Calculated properties

hybrid DFT (HSE06) run on LaAuIn5 in P4/mmm, neutral In-on-La antisite, 28-atom cell, from the pure elements (remark: doubtful: it includes the strain energy of another functional's geometry) finished: formation energy = 2.8 eV